Computed values

| Formula | Case | Method | Remark | Isotropic component of the ⁶⁹Ga hyperfine coupling tensor [MHz] | ⁶⁹Ga hyperfine tensor principal component with the smallest absolute value [MHz] | Intermediate-magnitude principal component of the gallium-69 hyperfine interaction [MHz] | Principal value of A(⁶⁹Ga) with the largest magnitude [MHz] |
|---|---|---|---|---|---|---|---|
| In-Ga-O in the amorphous phase (In:Ga at. ratio 1:5) | Ga atom (neighbours O at 1.88, 1.89, 1.93 and 1.94 Å; H at 1.96 Å; nearest metal Ga at 2.93 Å; 1.96 Å from the defect) at an O vacancy holding two H (charge +1; as H2; the missing O was bonded to 3 Ga; nearest metals Ga at 2.2 Å, Ga at 2.2 Å, Ga at 2.5 Å, In at 3.5 Å and Ga at 3.7 Å) | LAK on r²SCAN geometries | not checked against measurements; a learned potential made the glass; it may ionize in a larger cell; the isotropic part lacks core polarization; this form is never the stable one in HSE06 | 918 | 878 | 880 | 995 |
| amorphous indium gallium zinc oxide with an atomic ratio of In:Ga:Zn = 2:2:1 | Ga atom (neighbours O at 1.82, 1.83, 1.88 and 1.92 Å; nearest metal Ga at 3.08 Å; 2.44 Å from the defect) at interstitial H (charge 0; as H on metal; nearest metals In at 2.3 Å, Ga at 2.3 Å, In at 2.4 Å, Ga at 2.4 Å and Ga at 2.9 Å) | LAK on r²SCAN geometries | a learned potential made the glass; the isotropic part lacks core polarization; this form is never the stable one in HSE06 | -49.0 | -47.7 | -49.2 | -50.3 |
| Ga-Zn-O in the amorphous phase (Ga:Zn at. ratio 5:1) | Ga atom (neighbours O at 1.86, 1.88, 1.89 and 1.90 Å; nearest metal Ga at 2.95 Å; 4.06 Å from the defect) at an O vacancy (charge +1; the missing O was bonded to 3 Ga; nearest metals Ga at 1.9 Å, Ga at 2.1 Å, Ga at 2.2 Å, Zn at 2.9 Å and Ga at 3.0 Å) | HSE06 on r²SCAN geometries | not checked against measurements; a learned potential made the glass; it may ionize in a larger cell; this method's Ga and In couplings were 30 to 70% too small in two measured radicals; the isotropic part lacks core polarization; this form is never the stable one in HSE06 | 129 | 126 | 126 | 134 |
| In-Ga-O in the amorphous phase (In:Ga at. ratio 1:2) | Ga atom (neighbours O at 1.85, 1.86, 1.87 and 1.87 Å; nearest metal Ga at 3.03 Å; 3.97 Å from the defect) at an O vacancy (charge +1; the missing O was bonded to 4 Ga; nearest metals Ga at 1.9 Å, Ga at 2.3 Å, Ga at 2.3 Å, Ga at 2.4 Å and Ga at 3.2 Å) | HSE06 on r²SCAN geometries | not checked against measurements; a learned potential made the glass; this method's Ga and In couplings were 30 to 70% too small in two measured radicals; the isotropic part lacks core polarization; this form is never the stable one in HSE06 | 36.2 | 33.9 | 34.4 | 40.4 |
| InGaZnO4 in the amorphous phase | Ga atom (neighbours O at 1.78, 1.81 and 1.90 Å; nearest metal Zn at 2.77 Å; 1.73 Å from the defect) with the most spin in its sphere at an O vacancy (charge +1; the missing O was bonded to 2 Ga and 1 Zn; nearest metals Ga at 1.7 Å, Ga at 1.8 Å, Zn at 2.0 Å, In at 3.7 Å and Zn at 3.8 Å) | DFT (r2SCAN) | not checked against measurements; a learned potential made the glass; this method's Ga and In couplings were 30 to 70% too small in two measured radicals; the isotropic part lacks core polarization; this form is never the stable one in HSE06 | 1085 | 1032 | 1034 | 1189 |
| Ga-Zn-O in the amorphous phase (Ga:Zn at. ratio 1:1) | Ga atom (neighbours O at 1.85, 1.91 and 1.92 Å; nearest metal Ga at 2.91 Å; 1.83 Å from the defect) with the most spin in its sphere at an O vacancy (charge +1; the missing O was bonded to 1 Ga and 3 Zn; nearest metals Ga at 1.8 Å, Zn at 2.1 Å, Zn at 2.7 Å, Ga at 2.8 Å and Zn at 3.1 Å) | HSE06 on r²SCAN geometries | not checked against measurements; a learned potential made the glass; this method's Ga and In couplings were 30 to 70% too small in two measured radicals; the isotropic part lacks core polarization; this form is never the stable one in HSE06 | 2975 | 2893 | 2895 | 3137 |
| amorphous In-Ga-Zn oxide (In:Ga:Zn = 1:4:1) | Ga atom (neighbours O at 1.83, 1.88, 1.89 and 1.90 Å; nearest metal Zn at 2.94 Å; 2.71 Å from the defect) at interstitial H (charge 0; as H on metal; nearest metals Zn at 1.7 Å, Ga at 2.1 Å, Ga at 2.6 Å, Ga at 2.7 Å and Ga at 3.1 Å) | LAK on r²SCAN geometries | a learned potential made the glass; the isotropic part lacks core polarization; this form is never the stable one in HSE06 | -25.8 | -25.1 | -25.5 | -26.8 |
| Ga-Zn-O in the amorphous phase (Ga:Zn at. ratio 2:1) | Ga atom (neighbours O at 1.87, 1.91 and 1.95 Å; nearest metal Ga at 3.17 Å; 1.51 Å from the defect) with the most spin in its sphere at an O vacancy (charge +1; the missing O was bonded to 2 Ga and 1 Zn; nearest metals Ga at 1.5 Å, Zn at 2.3 Å, Ga at 2.4 Å, Ga at 3.0 Å and Ga at 3.1 Å) | DFT (r2SCAN) | not checked against measurements; a learned potential made the glass; this method's Ga and In couplings were 30 to 70% too small in two measured radicals; the isotropic part lacks core polarization; this form is never the stable one in HSE06 | 3135 | 3065 | 3066 | 3275 |
| Ga2O3 in the amorphous phase | Ga atom (neighbours O at 1.85, 1.85, 1.88 and 1.89 Å; nearest metal Ga at 2.97 Å; 5.01 Å from the defect) at an O vacancy holding one H (charge 0; as H on metal; the missing O was bonded to 3 Ga; nearest metals Ga at 1.7 Å, Ga at 1.9 Å, Ga at 2.5 Å, Ga at 3.3 Å and Ga at 3.3 Å) | HSE06 on r²SCAN geometries | not checked against measurements; a learned potential made the glass; this method's Ga and In couplings were 30 to 70% too small in two measured radicals; the isotropic part lacks core polarization; this form is never the stable one in HSE06 | 105 | 101 | 101 | 112 |
| Ga-Zn-O in the amorphous phase (Ga:Zn at. ratio 1:2) | Ga atom (neighbours O at 1.81, 1.83, 1.86 and 1.87 Å; nearest metal Zn at 2.82 Å; 4.49 Å from the defect) at an O vacancy (charge +1; the missing O was bonded to 4 Zn; nearest metals Zn at 1.8 Å, Zn at 2.2 Å, Zn at 2.2 Å, Zn at 2.5 Å and Zn at 3.3 Å) | HSE06 on r²SCAN geometries | not checked against measurements; a learned potential made the glass; it may ionize in a larger cell; this method's Ga and In couplings were 30 to 70% too small in two measured radicals; the isotropic part lacks core polarization; this form is never the stable one in HSE06 | 93.0 | 91.0 | 91.0 | 98.0 |
| amorphous In-Ga-Zn oxide (In:Ga:Zn = 1:3:2) | Ga atom (neighbours O at 1.83, 1.84, 1.85 and 1.89 Å; nearest metal Ga at 3.12 Å; 6.7 Å from the defect) at an O vacancy holding one H (charge 0; as H on metal; the missing O was bonded to 1 In, 1 Ga and 2 Zn; nearest metals Ga at 1.6 Å, Zn at 1.9 Å, In at 2.6 Å, Zn at 2.6 Å and Zn at 3.6 Å) | HSE06 on r²SCAN geometries | not checked against measurements; a learned potential made the glass; it may ionize in a larger cell; this method's Ga and In couplings were 30 to 70% too small in two measured radicals; the isotropic part lacks core polarization; this form is never the stable one in HSE06 | 47.7 | 46.3 | 46.5 | 50.3 |
| amorphous Ga-Zn oxide (Ga:Zn = 1:5) | Ga atom (neighbours O at 1.79, 1.83 and 1.93 Å; nearest metal Zn at 2.82 Å; 1.78 Å from the defect) with the most spin in its sphere at an O vacancy (charge +1; the missing O was bonded to 1 Ga and 2 Zn; nearest metals Ga at 1.8 Å, Zn at 1.8 Å, Zn at 1.8 Å, Zn at 3.1 Å and Zn at 3.4 Å) | LAK on r²SCAN geometries | not checked against measurements; a learned potential made the glass; the isotropic part lacks core polarization; this form is never the stable one in HSE06 | 1033 | 982 | 985 | 1132 |